We ran r²SCAN+D3(BJ) on Sn2S3Se (P3m1) and found that its a is 3.700 Å and its lattice parameter c is 24.09 Å.
We ran r²SCAN+D3(BJ) on a Ta-for-W substitution (site 1 of 2) in SnW2MoS8 (No. 25) (1-in-4 replacement) and found that its a is 3.281 Å, its unit-cell edge length b is 12.11 Å, its lattice parameter c is 5.860 Å, its ⟨d⟩ from the doped site to its 6 NNs is 2.465 Å and its ΔV/V (per-atom volumes) is 0.750 %.
When Pb substituting for In in InCuHfSe3 (Cmcm) (1 in 6) is calculated with r²SCAN, the a is 3.826 Å, the unit-cell edge length b is 14.33 Å, the lattice parameter c is 10.11 Å, the ⟨d⟩ from the doped site to its 12 NNs is 3.437 Å and the ΔV/V (per-atom volumes) is -1.015 %.
When a Cl-for-Br substitution in Sc2S2BrI (No. 25) (1-in-4 replacement) is calculated with r²SCAN+D3(BJ), the a is 3.815 Å, the unit-cell edge length b is 5.077 Å, the lattice parameter c is 8.409 Å, the ⟨d⟩ from the doped site to its 2 NNs is 2.521 Å and the ΔV/V (per-atom volumes) is -1.014 %.
When Tb substituting for Y in Y2ScGa9 (P4/mmm) (1 in 4) is calculated with GGA-PBEsol, the a is 4.149 Å, the lattice parameter c is 12.48 Å, the ⟨d⟩ from the doped site to its 12 NNs is 2.951 Å and the ΔV/V (per-atom volumes) is -0.386 %.
When a Zr-for-Ti substitution (site 2 of 3) in HfTi3N4 (No. 12) (1-in-18 replacement) is calculated with r²SCAN, the a is 10.16 Å, the unit-cell edge length b is 3.071 Å, the lattice parameter c is 10.62 Å, the ⟨d⟩ from the doped site to its 6 NNs is 2.213 Å and the ΔV/V (per-atom volumes) is 1.163 %.
When ZrSn2Se6 (No. 164) is calculated with r²SCAN+D3(BJ), the a is 3.812 Å and the lattice parameter c is 18.66 Å.
When half-Heusler ZrIrAs (F-43m) is calculated with r²SCAN, the a is 6.123 Å.
We ran r²SCAN on a Na-for-Zr substitution in HfZrZn2 (No. 123) (1-in-8 replacement) and found that its a is 3.300 Å, its lattice parameter c is 6.620 Å, its ⟨d⟩ from the doped site to its 8 NNs is 2.898 Å and its ΔV/V (per-atom volumes) is 0.233 %.
When a Ta-for-Hf substitution in HfZrAsP (No. 164) (1-in-8 replacement) is calculated with r²SCAN, the a is 3.732 Å, the lattice parameter c is 12.57 Å, the ⟨d⟩ from the doped site to its 6 NNs is 2.627 Å and the ΔV/V (per-atom volumes) is -0.716 %.
We ran r²SCAN on Se substituting for Sb in CsK2Sb (Fm-3m) (1 in 8) and found that its a is 8.623 Å, its ⟨d⟩ from the doped site to its 8 NNs is 3.688 Å and its ΔV/V (per-atom volumes) is -0.765 %.
When Pd2Ni2Zn3 (No. 166) is calculated with r²SCAN, the a is 4.141 Å, the lattice parameter c is 18.12 Å, the mass density is 9.744 g cm⁻³, the avg. NN distance rNN is 2.497 Å and the shortest interatomic distance is 2.429 Å.